Within LDA, rhombohedral VN2S6 [R3, rhombohedral] (+2.25% biaxial strain in the (0001) plane) (remark: doubtful: the cells may differ in a second way, such as a distortion that only some of them made, so their differences needn't come from the stated change) is found to have an electronic DOS in a window of about ±0.2 eV centered on the Fermi energy of 0.393 states/eV per atom, a ΔE vs. the undeformed cell of 5.432 meV atom⁻¹ and a ⟨σ_∥⟩ (tension positive) of 2.053 GPa.